Simulation summary

| Formula | System | Theory | Remark | Result |
|---|---|---|---|---|
| AlCl₃ on chlorine-terminated monoclinic HfO₂(1̄11) with terminal and bridging Cl densities of 2.3 and 6.9 per nm² | molecular adsorbate, areal density 0.76 nm⁻² | RPA@PBEsol//r²SCAN+rVV10 | not checked against measurements; counts from the monomer, though the vapour can be largely dimers | adsorbate binding energy E$_{b}$ (more negative = stronger binding) -0.87 eV |
| AsH2(tBu) adsorbed on hydroxylated α-Al2O3(0001), with 15.3 bridging OH per nm² | coverage 0.73 × 10¹⁴ cm⁻², molecular state | rev-vdW-DF2//r²SCAN+rVV10 | not checked against measurements | adsorbate binding energy E$_{b}$ (more negative = stronger binding) -0.45 eV |
| OH on the siloxane-terminated α-quartz SiO$_{2}$(0001) surface | coverage 0.70 × 10¹⁴ cm⁻², molecular state | r²SCAN+rVV10 | not checked against measurements; a bond of the surface opens | adsorbate binding energy E$_{b}$ (more negative = stronger binding) -1.00 eV |
| atomic Br adsorbed on Si(100)-(2×1), with one H on each dimer atom | coverage 0.85 per nm² | rev-vdW-DF2//r²SCAN+rVV10 | not checked against measurements; a bond of the surface opens | adsorbate binding energy E$_{b}$ (more negative = stronger binding) -1.45 eV; adsorption energy E$_{ads}$, with ½ E(Br$_{2}$) as the adsorbate reference -0.21 eV |
| Ru(0001) with adsorbed HCl and no other surface species or termination layer | coverage 0.99 × 10¹⁴ cm⁻², molecular state | vdW-DF2 | the same calculation in r2SCAN+rVV10 missed its lab check; at best metastable, as a reacted form is lower in r2SCAN+rVV10 | adsorbate binding energy E$_{b}$ (more negative = stronger binding) -0.20 eV |